Simulation summary

Q: What does DFT (r2SCAN) give for AlIn₅Sb₆ (P31m, #157)?
A: The mean atomic volume is 34.2 Å³/atom.

Task: estimate the DFT (PBEsol) result for Ga₄AlPSb₄ (R3m, #160).
Answer: mean atomic volume 26.9 Å³/atom

Q: What does DFT (r2SCAN) give for BaCaMnCoO₅ (I4/mmm, #139)?
A: The mean atomic volume is 12.4 Å³/atom.

Task: estimate the PET-OMAD-S (machine-learned potential) result for Ga₃AlP₃As (Pm, #6).
Answer: mean atomic volume 20.8 Å³/atom